Relaxed structures from a DFT study of an Al vacancy near the interface of SiO2 on the polar faces of Al0.25Ga0.75N

They can include metastable forms and reference structures, such as a clean host or a free molecule. Learned potentials proposed many of the starting structures, and made any amorphous part.

A periodic cell (Al39Ga118H12N150O146Si66, charge +4, net moment 1 μB), relaxed in HSE06:
531
Lattice="11.0371 11.4701 0 -11.9201 11.4701 0 0.8757 -0.6175 24.9292" pbc="T T T"
N 1.85 20.281 0.443
N -2.97 7.104 0.488
N 2.336 8.806 0.456
N -3.421 18.624 0.491
N -6.9 11.024 0.573
N 4.635 11.043 0.593
N -2.055 4.125 0.699
N 3.311 5.691 0.736
N 0.184 6.412 0.717
N -6.077 7.889 0.658
N 5.435 7.904 0.702
N -2.518 15.605 0.71
N 2.849 17.168 0.715
N -0.285 17.896 0.702
N -0.666 9.494 0.836
N 0.608 14.856 0.847
N -5.674 16.333 0.783
N 5.804 16.334 0.754
N -1.167 21.01 0.847
N -1.103 1.113 0.929
N 1.054 3.369 0.859
N 7.789 10.299 0.855
N -10.047 11.865 0.868
N 1.453 11.867 0.871
N -4.686 13.377 0.894
N 6.791 13.353 0.873
N -3.716 10.258 1
N -1.518 12.642 0.964
N -7.762 14.143 0.977
N 3.7 14.144 0.953
Ga -1.164 7.658 1.227
Ga -4.284 8.372 1.233
Ga -7.408 9.254 1.186
Ga 4.12 9.279 1.214
Ga -5.194 11.577 1.238
Ga -1.629 19.164 1.224
Ga -0.304 4.669 1.338
Ga -3.44 5.347 1.251
Ga 1.943 7.01 1.265
Ga 7.23 8.492 1.303
Al 1.103 10.036 1.263
Al -1.894 10.851 1.272
Ga 6.361 11.532 1.345
Ga -8.203 12.307 1.289
Ga 3.323 12.296 1.303
Ga -0.758 16.153 1.328
Ga -3.887 16.868 1.254
Ga 1.471 18.478 1.25
Al 0.604 21.515 1.263
Ga 2.802 3.953 1.43
Al 5.031 6.155 1.389
Al 9.49 10.836 1.429
Ga 8.579 13.832 1.403
Ga -2.902 13.86 1.439
Ga 2.36 15.426 1.415
Al 4.57 17.601 1.358
Al 0.59 1.636 1.452
Al 0.194 13.126 1.459
Ga 5.474 14.61 1.497
Ga -6.001 14.629 1.555
N -3.432 5.427 3.25
N -1.193 7.701 3.216
N -4.318 8.421 3.227
N -7.371 9.19 3.196
N 4.13 9.209 3.224
N 1.132 9.967 3.195
N -1.967 10.787 3.242
N 1.53 18.465 3.248
N -1.642 19.177 3.211
N 0.666 21.44 3.195
N 0.632 1.633 3.32
N -0.293 4.676 3.291
N 5.025 6.19 3.297
N 1.989 6.995 3.263
N 7.172 8.468 3.259
Ga -3.774 10.244 3.264
N 9.453 10.781 3.308
N -5.158 11.528 3.291
N 6.346 11.545 3.301
N -8.195 12.313 3.274
N 3.305 12.311 3.284
N 0.218 13.108 3.326
N -0.746 16.142 3.283
N -3.877 16.902 3.255
N 4.57 17.671 3.271
N 2.828 3.977 3.373
N -2.952 13.843 3.405
N 8.541 13.86 3.351
N 5.477 14.66 3.413
N 2.379 15.454 3.354
N -5.971 14.617 3.491
Al -6.064 7.963 3.827
Ga -0.654 9.475 3.805
Ga -6.925 10.984 3.839
Ga 1.043 3.42 3.941
Ga -2.068 4.183 3.911
Al 3.279 5.733 3.911
Ga 0.189 6.46 3.866
Ga -2.942 7.188 3.864
Al 5.443 7.972 3.865
Al 2.416 8.739 3.87
Ga 7.67 10.26 3.907
Ga 4.594 11.004 3.91
Ga -9.977 11.783 3.858
Ga 1.542 11.783 3.86
Ga -1.557 12.586 3.871
Ga 9.888 12.577 3.918
Ga -7.794 14.103 3.948
Ga 3.693 14.11 3.935
Ga 0.607 14.909 3.93
Ga -2.52 15.68 3.914
Al -5.582 16.425 3.937
Al 5.885 16.424 3.904
Al 2.819 17.205 3.884
Ga -0.279 17.943 3.857
Ga -3.399 18.685 3.893
Al 1.931 20.208 3.861
Ga -1.136 20.958 3.851
Ga -4.692 13.255 4.003
Ga 6.778 13.325 3.96
N 3.248 5.748 5.818
N 0.194 6.455 5.848
N -2.936 7.253 5.833
N -6.072 8.017 5.765
N 5.435 8.014 5.781
N 2.435 8.725 5.803
N -0.661 9.495 5.775
N -7.179 10.916 5.776
N -10 11.81 5.818
N 1.52 11.802 5.815
N -1.553 12.608 5.83
N -5.575 16.416 5.839
N 5.892 16.444 5.812
N 2.786 17.221 5.797
N -0.257 17.924 5.838
N 1.946 20.188 5.803
N -1.14 20.98 5.807
N 1.006 3.443 5.877
N -2.019 4.205 5.864
N 7.633 10.305 5.87
N 4.614 11.001 5.881
N 9.88 12.578 5.858
N 6.758 13.305 5.899
N -7.792 14.114 5.903
N 3.681 14.117 5.879
N 0.569 14.931 5.868
N -2.466 15.699 5.868
N -3.388 18.713 5.851
N -4.706 13.186 6.063
Al 1.946 6.977 6.42
Ga 9.435 10.778 6.443
Al -0.712 16.19 6.448
Al 1.471 18.438 6.407
Ga 0.6 1.629 6.468
Ga 2.775 3.97 6.463
Al -0.281 4.695 6.45
Ga -3.378 5.397 6.509
Ga 5.019 6.254 6.509
Ga -1.143 7.735 6.466
Ga 7.188 8.511 6.498
Al -7.383 9.184 6.46
Al 4.174 9.25 6.451
Ga 1.149 10.017 6.452
Ga -1.644 10.887 6.525
Al 6.338 11.552 6.481
Ga -8.275 12.349 6.48
Ga 3.292 12.306 6.476
Ga 0.269 13.13 6.465
Ga -2.797 13.93 6.487
Ga 8.545 13.851 6.451
Ga 5.465 14.638 6.482
Ga -6.068 14.694 6.548
Ga 2.357 15.423 6.451
Ga -3.833 16.953 6.531
Ga 4.531 17.645 6.501
Ga -1.612 19.22 6.459
Ga 0.604 21.502 6.452
Ga -4.4 8.135 6.591
N -4.62 11.96 6.683
N -4.783 11.865 7.932
N -0.293 4.684 8.333
N 1.936 6.974 8.319
N -0.709 16.161 8.329
N 1.5 18.432 8.308
N 0.644 1.599 8.413
N 2.81 3.932 8.396
N -1.19 7.791 8.402
N -4.351 8.499 8.436
N -7.298 9.235 8.368
N 4.188 9.244 8.364
N -10.398 10.111 8.427
N 1.083 10.101 8.412
N -1.984 10.784 8.353
N 9.448 10.777 8.379
N 6.327 11.587 8.377
N -8.253 12.379 8.431
N 3.243 12.365 8.426
N 0.231 13.057 8.404
N -2.877 13.913 8.375
N 8.538 13.867 8.368
N 5.433 14.712 8.433
N 2.384 15.402 8.383
N -1.628 19.256 8.408
N -3.439 5.463 8.454
N -6.412 6.265 8.488
N 5.06 6.27 8.501
N 7.143 8.494 8.463
N -6.073 14.758 8.472
N -3.876 16.933 8.478
Ga 0.14 6.467 8.944
Ga 2.405 8.764 8.931
Ga -3.745 10.27 8.902
Al 3.688 14.152 8.94
Ga 1.885 20.201 8.939
Ga 1.027 3.408 9.045
Ga -2.052 4.165 9.018
Ga 3.277 5.705 9.043
Ga 7.667 10.296 9.005
Ga 4.574 11.053 9.032
Ga -1.568 12.619 9.001
Ga 9.859 12.579 8.977
Ga 6.771 13.385 9.023
Ga -4.662 13.58 9.023
Al -7.815 14.184 8.977
Ga 0.612 14.882 9.041
Ga -2.462 15.709 9.034
Ga 2.833 17.159 9.046
Ga -0.312 17.953 8.95
Ga -2.915 7.219 9.121
Ga -0.642 9.522 9.12
Ga -7.256 10.958 9.142
Al 1.543 11.847 9.062
Al -10.013 11.867 9.073
Al 5.884 16.423 9.139
Ga -3.395 18.74 9.114
Ga -1.15 21.025 9.092
Al -6.076 8.005 9.192
Al 5.431 8.031 9.158
Al -5.599 16.488 9.165
N -3.798 10.33 10.797
N -7.836 14.218 10.794
N 3.652 14.211 10.77
N -2.047 4.122 10.921
N 0.154 6.511 10.862
N 2.36 8.702 10.859
N 7.705 10.306 10.916
N -1.616 12.601 10.875
N 9.862 12.598 10.872
N -4.668 13.407 10.929
N -2.478 15.596 10.927
N -0.276 17.973 10.866
N 1.921 20.167 10.868
N 0.987 3.327 10.984
N 3.2 5.742 11.02
N -2.944 7.264 11.031
N -6.966 11.04 11.012
N 4.535 11.036 11.014
N -9.909 11.88 11.015
N 1.563 11.873 11.002
N 6.816 13.398 10.968
N 0.554 14.793 10.975
N 2.767 17.209 11.016
N -3.376 18.732 11.048
N -6.139 8.097 11.14
N 5.346 8.095 11.144
N -0.647 9.602 11.087
N -5.599 16.424 11.111
N 5.876 16.416 11.09
N -1.085 21.071 11.084
Al 1.874 6.972 11.206
Al 1.434 18.428 11.23
Ga -0.289 4.69 11.532
Ga -5.119 11.605 11.463
Ga 6.361 11.592 11.519
Ga 3.383 12.491 11.529
Al 8.584 13.85 11.55
Al -2.884 13.867 11.549
Ga -0.712 16.158 11.538
Al 0.54 1.559 11.568
Ga -4.263 8.562 11.637
Ga -10.306 10.073 11.599
Ga 1.201 10.073 11.623
Ga -2.047 10.852 11.557
Ga 9.432 10.851 11.575
Ga -8.12 12.53 11.598
Al 0.127 13.024 11.558
Ga -6.111 14.588 11.587
Ga 5.384 14.557 11.581
Ga 2.732 3.924 11.663
Ga -3.319 5.414 11.667
Ga 7.223 8.562 11.687
Al -7.547 9.329 11.711
Al 3.947 9.352 11.661
Ga 2.317 15.366 11.651
Ga -3.75 16.906 11.677
Ga 4.968 6.245 11.819
Ga -1.142 7.75 11.756
Ga 4.534 17.679 11.816
Ga -1.584 19.228 11.753
O -6.875 13.438 13.021
O 4.613 13.458 13.022
O -8.778 9.762 13.117
O 2.641 9.765 13.106
O 0.234 0.934 13.167
H 2.799 3.778 13.18
O -4.988 11.404 13.219
O -0.21 12.431 13.16
O -2.616 13.615 13.229
O 8.89 13.617 13.232
H 2.36 15.264 13.172
O -0.095 5.188 13.253
H -0.96 7.88 13.274
O 6.497 11.411 13.283
O -0.521 16.642 13.261
H -1.356 19.336 13.268
O -2.774 5.286 13.367
O 7.533 8.93 13.447
O -3.928 8.958 13.377
O -3.205 16.721 13.372
O 4.964 6.052 13.631
O -2.401 11.063 13.649
O 4.538 17.522 13.628
O 9.078 11.053 13.709
Si -1.62 12.576 13.94
Si -3.983 10.435 13.995
Si 7.49 10.418 14.04
Si 9.858 12.561 13.955
Si -1.394 5.258 14.197
Si -1.824 16.715 14.199
O 3.243 7.705 14.594
Si 4.75 13.745 14.644
O 2.815 19.16 14.59
Si -8.468 9.271 14.705
Si 2.977 9.286 14.69
Si -6.737 13.745 14.65
O -5.553 14.875 14.747
O 5.929 14.881 14.763
O -7.065 10.013 14.924
O 4.37 10.049 14.897
Si 4.111 6.372 14.966
Si 3.68 17.823 14.966
O -8.206 14.193 15.136
O 3.276 14.188 15.131
O -1.316 4.005 15.2
O 2.98 5.232 15.231
O -1.395 6.564 15.181
O -1.748 15.46 15.2
O 2.542 16.691 15.221
O -1.829 18.022 15.179
O -0.851 1.465 15.482
O -4.547 10.505 15.51
O -6.328 12.471 15.53
O 5.152 12.481 15.544
O -1.302 12.924 15.474
O 6.902 10.478 15.552
O 1.145 3.238 15.676
O 0.709 14.689 15.688
Si 2.672 3.757 15.827
O -9.581 9.544 15.833
O 1.865 9.551 15.826
Si 5.354 10.914 15.849
Si 2.237 15.215 15.824
O -3.736 5.591 15.879
Si -6.096 10.913 15.856
O -4.181 17.066 15.863
Si -0.418 2.96 16.009
Si -0.856 14.416 16.013
Si -4.817 15.558 16.045
Si 6.668 15.549 16.061
O -6.462 6.587 16.33
O 5.008 6.603 16.33
Si -2.547 6.665 16.297
Si -2.988 18.139 16.284
O -2.855 8.26 16.538
O 8.638 8.265 16.515
O -0.992 21.109 16.644
O -0.575 9.648 16.664
O -3.804 14.497 16.718
O 7.685 14.493 16.733
O 5.464 15.749 17.127
O -6.027 15.758 17.103
Si 0.952 9.388 17.178
Si 0.526 20.854 17.178
Si 9.478 9.386 17.348
O 4.867 10.566 17.337
O 2.953 3.792 17.391
Si -2.02 9.384 17.372
O -6.552 10.58 17.353
O 2.526 15.266 17.386
O -0.871 3.068 17.567
O -2.893 10.726 17.646
O 8.623 10.74 17.617
O -1.322 14.519 17.566
Si 5.56 5.774 17.652
O -2.03 6.167 17.745
Si 5.128 17.238 17.661
O -2.483 17.636 17.735
O 1.072 7.927 17.91
O 0.645 19.397 17.919
Si -2.425 2.969 18.073
Si -2.88 14.439 18.061
O -10.052 10.529 18.248
O 1.412 10.525 18.256
O -4.576 6.277 18.482
O 6.894 6.275 18.474
O 4.366 5.634 18.718
O 3.932 17.107 18.726
Si 3.112 4.606 18.756
Si 2.68 16.075 18.752
O -2.039 20.379 18.846
Si -3.071 5.772 18.922
O -1.607 8.918 18.875
Si -6.545 11.007 18.916
Si 4.932 11.003 18.892
Si 8.032 11.504 18.943
O -3.076 13.06 18.851
O 8.427 13.056 18.859
Si -3.521 17.242 18.915
O 1.807 5.532 18.999
Si -3.459 11.51 18.97
O 1.375 16.999 18.99
O -2.917 4.162 19.07
O 6.46 11.383 19.143
O 4.048 12.349 19.114
O -7.432 12.353 19.122
O -3.372 15.63 19.056
O -5.023 11.379 19.213
Si 1.374 7.064 19.276
Si 0.931 18.523 19.282
O 3.391 3.422 19.808
O -7.04 9.717 19.785
O 4.458 9.718 19.781
Si -10.241 11.09 19.771
Si 1.251 11.085 19.782
O 2.952 14.89 19.802
O 2.102 1.165 19.978
O 2.604 7.805 20.012
O 1.667 12.633 19.983
O 2.15 19.266 20.039
Si -8.338 13.317 20.078
Si 3.149 13.314 20.072
Si 9.946 9.834 20.183
Si -1.529 9.851 20.204
O -0.271 10.847 20.24
O 11.19 10.853 20.204
O -2.592 6.502 20.28
O 0.083 6.93 20.271
O -2.803 10.82 20.284
O 8.658 10.786 20.255
O -3.038 17.954 20.277
O -0.362 18.355 20.266
Si -8.219 9.098 20.712
Si 3.282 9.093 20.705
O -9.335 10.258 20.819
O 2.165 10.255 20.822
Si -1.314 7.143 21.038
Si -1.757 18.587 21.039
O -1.908 20.176 21.32
O -1.489 8.731 21.358
O -7.582 13.355 21.509
O 3.913 13.36 21.495
O -6.1 11.231 22.08
O 5.361 11.211 22.095
O 3.663 8.638 22.229
O -7.834 8.674 22.249
O -1.381 6.461 22.545
Si -6.675 12.629 22.599
Si 4.815 12.626 22.585
O -1.829 17.91 22.551
O -5.299 8.6 23.134
O 5.373 4.189 23.238
O 6.151 8.618 23.191
O 4.927 15.661 23.241
O 1.121 18.756 23.242
O 0.011 4.278 23.302
O 1.588 7.291 23.272
O -0.439 15.711 23.313
O -1.283 1.916 23.392
O -2.672 4.149 23.435
O 2.776 4.665 23.369
O -4.088 6.222 23.376
O -5.493 13.395 23.412
O -1.747 13.357 23.41
O 6.008 13.405 23.375
O -3.139 15.556 23.419
O 2.311 16.138 23.354
O -4.519 17.7 23.413
O 1.548 0.868 23.516
Si 2.75 8.344 23.546
Ga -5.509 10.324 23.49
Ga 6.037 10.361 23.516
O 1.107 12.288 23.498
O 4.217 18.066 23.525
Si 2.251 19.833 23.539
O 4.678 6.599 23.565
O 8.731 8.307 23.588
O 10.347 10.327 23.648
O 7.777 10.892 23.594
Ga 1.224 5.549 23.677
Si -2.52 6.652 23.665
O -2.746 8.266 23.689
O -9.487 9.838 23.699
O 2.05 9.825 23.706
O -3.758 10.84 23.746
O -7.783 12.084 23.74
O 3.695 12.121 23.733
Ga -4.898 15.173 23.739
Ga 6.591 15.171 23.716
Ga 0.751 17.019 23.663
Si -2.962 18.192 23.672
Si -1.249 3.455 23.809
Si -5.34 7.196 23.8
Si -1.716 14.909 23.815
Si 3.76 16.526 23.837
Ga -0.202 0.578 23.864
Si 4.222 5.059 23.859
Si 6.158 7.213 23.851
O -1.163 10.326 23.92
Ga -0.626 12.079 23.903
Si 8.874 9.832 24.011
Si -9.208 11.394 24.032
Si 2.301 11.386 24.033
Si -2.65 9.781 24.119
H 0.213 8.914 24.742
H 1.96 2.737 24.764
H 7.63 12.704 24.778
H -3.844 12.787 24.799
H 1.516 14.229 24.752
H -0.351 20.497 24.757
H -6.752 13.576 24.895
H 4.675 13.563 24.869
